Computed values

At the GGA-PBEsol level, MoRuRhSi (I4/mmm, tetragonal) shows a density of states within about 0.4 eV of the Fermi energy of 0.425 states/eV per atom, a Hill-averaged shear modulus GH of 157.1 GPa, a Young's modulus E in the Hill approximation of 399.0 GPa, an ω_max(Γ) of the simulation cell of 384.6 cm^-1, a polycrystalline Poisson's ratio ν (Hill average) of 0.270 and a speed of sound (longitudinal, polycrystalline) of 6.976 km s⁻¹.
At the HSE level, V2W (P-3m1) shows a density of states within about 0.4 eV of the Fermi energy of 0.793 states/eV per atom.